[EAM (force field)] Pt-Cu compound Pt3Cu (I4/mmm, no. 139), on the lattice of Co3Cu (remark: without LO-TO splitting): highest zone-center phonon = 279 cm-1